Simulation summary

crystal; symmetry; case; functional; remark; atomic spin population (Voronoi partitioning) [electrons]
silicon (Si); -; (F_i + Au_Si) complex, charge 0, spin 1, about Cs symmetry, nucleus: Au with 5 Si at 2.41 to 2.96 Å and 1 F at 2.50 Å, part of the defect, 2.41 Å from the atom with the most spin; DD-PBE0 on HSE06 geometries; the ground state is unsure; 0.251
4H-SiC; P63mc; F on C's site next to a vacancy of Si, 4H polytype, charge 0, spin 1/2, on the hexagonal site of C and the quasi-cubic site of Si, about C1 symmetry, nucleus: Si with 4 C at 1.83 to 1.90 Å, 1.83 Å from the atom with the most spin, the highest in isotropic coupling's size of 3 such; DD-PBE0 on HSE06 geometries; -; 0.008